TaVMo8Si6 (space group C2), neutral V-on-Si antisite (next to 8 Mo and 2 Si), 32-atom cell, from the pure elements by PET-OMat-S (machine-learned potential) -> formation energy 1.45 eV
MoIr2Co (space group Cmcm, no. 63), neutral Co antisite on the Ir site (Co_{Ir}), 32-atom cell, chemical potentials of the pure elements by BEEF-vdW (remark: doubtful: it includes the strain energy of another functional's geometry) -> formation energy 0.31 eV
Zr4PdAg (space group P4/mmm), neutral Pd-on-Zr antisite (13-fold site), 24-atom cell, from the pure elements by PET-MAD-S 1.6 (machine-learned potential) -> formation energy 0.18 eV
In7N2PAs4 (space group Imm2, no. 44), neutral P antisite on the In site (P_{In}) (site 1 of 7), 28-atom cell, chemical potentials of the pure elements by PET-OMat-S (machine-learned potential) -> formation energy 0.31 eV
LaGaSe2 (space group Pmn21), neutral Ga vacancy, 32-atom cell, from the pure elements by r2SCAN+D3(BJ) -> formation energy 1.05 eV
Ca3La3Pd4 (space group C2, no. 5), neutral La antisite on the Pd site (La_{Pd}) (site 3 of 3), 30-atom cell, chemical potentials of the pure elements by HSE06 (remark: doubtful: it includes the strain energy of another functional's geometry) -> formation energy 3.35 eV
BaCuZnAl (space group R3m, no. 160), neutral vacant Cu site (Va_{Cu}), 32-atom cell, chemical potentials of the pure elements by r2SCAN -> formation energy 0.79 eV
Cs2LiCrI6 (space group P-3m1, no. 164), neutral vacant Cs site (Va_{Cs}), 30-atom cell, chemical potentials of the pure elements by r2SCAN -> formation energy 4.64 eV
La2ScFeO6 (space group P-1, no. 2), neutral Li in an interstitial position (Li_{i}), 30-atom cell, chemical potentials of the pure elements by PBEsol (remark: not the ground state) -> formation energy 0.66 eV
Sc2Co3Pt (space group P63/mmc, no. 194), neutral Co antisite on the Pt site (Co_{Pt}), 36-atom cell, chemical potentials of the pure elements by r2SCAN (remark: doubtful: it includes the strain energy of another functional's geometry) -> formation energy 1.56 eV
Ti5AuIn4 (space group P4/mmm, no. 123), neutral H in an interstitial position (H_{i}), 40-atom cell, chemical potentials of the pure elements by SevenNet-l3i5 (machine-learned potential) -> formation energy -0.49 eV
TiSi2C3 (space group Cm), neutral C vacancy (site 4 of 6), 48-atom cell, from the pure elements by PET-OMat-S (machine-learned potential) -> formation energy 1.69 eV
Mg4Zn3 (space group P6/mmm, no. 191), neutral vacant Zn site (Va_{Zn}), supercell of 42 atoms, under zinc-rich conditions by PBEsol -> formation energy 0.81 eV
CdAt3 (space group C2, no. 5), neutral vacant At site (Va_{At}) (site 3 of 4), supercell of 32 atoms, under cadmium-rich conditions by r2SCAN+D3(BJ) (remark: doubtful: it includes the strain energy of another functional's geometry) -> formation energy 1.72 eV
PrBi2O4Br (space group P4/mmm, no. 123), neutral O self-interstitial (O_{i}), 32-atom cell, chemical potentials of the pure elements by PBEsol -> formation energy 0.64 eV
La6IrCoPt2 (space group R3, no. 146), neutral Pt self-interstitial (Pt_{i}), 30-atom cell, chemical potentials of the pure elements by PBEsol -> formation energy -1.70 eV